## Cu solutes at the symmetric Σ3 (111)[1-10] tilt boundary in bcc Mo, solute coverage of 1.45 nm⁻²
RPBE results
remark: the same calculation in r2SCAN missed its lab check
E<sub>seg</sub> at the most stable site (reference: most stable site in bulk Mo, negative = bound): -0.88 eV